First-principles data

| compound | space group | method | formation energy [eV per atom] |
|---|---|---|---|
| CsRu2O5(OH) | Cc, monoclinic | r²SCAN | -1.25 |
| Na2RuO3 | C2/m, monoclinic | r²SCAN | -1.53 |
| zircon-type scandium vanadate | - | r²SCAN | -3.15 |
| CuMnF4 | P1, triclinic | r2SCAN+U | -2.37 |
| K4V13O8F14 | Cmmm, orthorhombic | r2SCAN+U | -2.64 |
| Ba2Mg10Ge7 | I4/mmm | r²SCAN | -0.46 |
| MgFe3O5 | Cmcm, orthorhombic | r2SCAN+U | -1.89 |
| NiGaSi | I4/mmm, tetragonal | r²SCAN | -0.34 |
| FeAlNbO6 | P1, triclinic | r2SCAN+U | -2.38 |
| Ca4Ru2P | C2, monoclinic | r²SCAN | -0.18 |
| Au5S2Br | Cmme, orthorhombic | r2SCAN+rVV10 | -0.04 |
| LiMgCu | Pnma, orthorhombic | r²SCAN | -0.02 |
| Li6ZnGe2 | P3m1, trigonal | r²SCAN | -0.36 |
| yttrium oxytelluride | I4/mmm, tetragonal | r2SCAN+rVV10 | -3.30 |
| CeTiO4 | I41/amd | GGA-PBE | -3.19 |
| Ni3Al2F15 | Cm, monoclinic | r2SCAN+U | -2.59 |